| compound | space group | system | functional | remark | result |
|---|---|---|---|---|---|
| (100) HfSnO4 surface | Cmmm | slab thickness = 3.4 Å | PBE | - | theoretical band gap 0.00 eV |
| (100) TlGaSe2 surface | I4/mcm | slab thickness = 7.8 Å | HSE06@PBE | - | theoretical smallest direct gap 1.471 eV |
| (11-20) α-LiAlO2 surface | - | slab thickness = 5.7 Å | HSE06@PBE | - | electron affinity 2.17 eV |
| MnCo2 | P-3m1 | (0001) surface, 17.9 Å film | LDA | doubtful | theoretical band gap 0.00 eV |
| ordered Sn0.5Ge0.5 | Imm2 | - | PBE | - | lattice constant a 4.393 Å; lattice constant b 13.13 Å; lattice constant c 6.229 Å; density 5.307 g/cm³; mean distance to the nearest neighbour 2.598 Å; shortest distance between two atoms other than H 2.504 Å |
| CaCoAuAl9 | P-6m2 | - | rSCAN | - | density of states within about 0.4 eV of the Fermi level 0.328 states/eV per atom |
| (11-20) Sn3SSeTe surface | P3m1 | slab thickness = 6.4 Å | r²SCAN | - | surface energy 0.32 J/m2 |
| GeSiCSn | P3m1 | nitrogen-for-carbon substitution (N(C)), doped with 25% nitrogen | PBE | - | lattice constant a 3.777 Å; lattice constant c 6.198 Å; mean distance from the doped site to its nearest neighbour 1.834 Å; change in volume per atom 0.885 % |
| ZrSi | - | (010) slab, ca. 8 Å thick, outermost silicon exchanged for tin | HSE03 | - | work function 4.18 eV |
| TiTaNbAl9 | Cm | - | PBEsol | - | mean distance from Nb to its 12 nearest neighbours 2.816 Å; mean distance from Ta to its 12 nearest neighbours 2.817 Å |
| Co2Sb | P4/nmm | - | PET-OMat-S (machine-learned potential) | without LO-TO splitting | highest zone-center phonon frequency 232 cm-1 |
| CaMgO4 | P21/c | (001) surface, 10.3 Å film | PBE | - | electron affinity 1.24 eV |
| (11-20) TiNbN2 surface | P-6m2 | slab thickness = 8.9 Å | PW91 | - | work function 3.39 eV |
| Na2HgO2 | I4/mmm | (110) surface, 9.8 Å film | HSE06@PBE | - | electron affinity 2.80 eV |
| NbWS4 | P-6m2 | chlorine-for-sulfur substitution (Cl(S)) (next to 3 Nb), doped with 25% chlorine | PBE | doubtful: the average over energy may be far from the value at the Fermi level itself, and can even change the other way | density of states within about 0.4 eV of the Fermi level 0.024 states/eV per atom |
| Ge4SSeTe2 | Pm | isolated sheet, 2-layer slab | LDA | - | theoretical band gap 0.35 eV |
| Pb2SSe | P4/mmm | (110) surface, 9.0 Å film | PBEsol | - | ionization energy 4.36 eV |
| GaAlO3 | R32 | - | PBE | - | volume 9.4 Å³/atom |
| NbSi2C3 | P3m1 | boron-for-carbon substitution (B(C)) (site 2 of 6), doped with 16.7% boron | PBEsol | - | density of states within about 0.4 eV of the Fermi level 0.268 states/eV per atom |
| Ni5Zn2Al3 | P4/mmm | iron-for-nickel substitution (Fe(Ni)) (next to 8 Zn), doped with 10% iron | PBE | - | density of states within about 0.4 eV of the Fermi level 0.534 states/eV per atom; spin polarisation near the Fermi level -11.48 %; net spin moment of the cell 1.827 μB; largest spin moment on one atom 2.178 μB |
| (010) ordered Sc0.6Al0.4N surface | Immm | slab thickness = 6.6 Å | r²SCAN | - | ionization energy 4.04 eV |
| (110) ordered Ga0.5Al0.5N surface | P4/mmm | slab thickness = 12.4 Å | HSE06@PBE | - | electron affinity 3.07 eV |
| 6R-CaSi2 | R-3m | neutral silicon vacancy (V(Si)) (site 2 of 2), Ca-rich case, periodic cell with 24 atoms | PET-OMat-S (machine-learned potential) | - | formation energy 1.62 eV |
| Ni3Al4 | C2/m | (001) surface, 9.1 Å film | PBEsol | - | mean distance to the nearest neighbour 2.375 Å; distance between the film's outermost nuclei 7.398 Å; shortest distance between two atoms 2.339 Å |
| Hg3S2Te | P3m1 | Zn substituting for Hg (next to 3 S and 1 Te), 1 in 12 | r2SCAN+rVV10 | - | substitution energy -0.99 eV |
| HfIr3 | - | (111) film, about 9 Å thick, with Zr for the outermost Hf | PBEsol | - | density of states within about 0.2 eV of the Fermi level 1.104 states/eV per atom |
| (010) CuAl3 surface | C2/m | slab thickness = 7.0 Å | LDA | - | work function 4.30 eV |
| Cd2SSe | P3m1 | - | HSE06 | - | theoretical smallest direct gap 1.660 eV |
| cubic BaTiO3 | - | - | MACE-MPA-0 (machine-learned potential) | - | highest zone-centre vibration of the computed cell 716.2 cm⁻¹ |
| InGaAlN3 | Cm | - | PBE+D3(BJ) | doubtful | hole mass (harmonic mean over directions) 0.408 m_e |
| CaPd2Si2 | I4/mmm | neutral silicon vacancy (V(Si)), 25 atoms per supercell, pure elements as reference | TPSS | doubtful: it includes the strain energy of another functional's geometry | formation energy 1.84 eV |
| (11-20) CoPd surface | R-3m | slab thickness = 8.0 Å | MACE-MPA-0 (machine-learned potential) | - | surface energy 1.65 J/m2 |